## Na<sub>2</sub>SnICl<sub>3</sub> in Amm2
DFT-PBEsol results
mean electron mass: 0.49 m_e

## LiAg<sub>3</sub>Hg<sub>2</sub>Si<sub>2</sub>Se<sub>8</sub> in P1
DFT-PBEsol results
remark: doubtful: the gap is so narrow that the bands may be inverted
mean electron mass: 0.08 m_e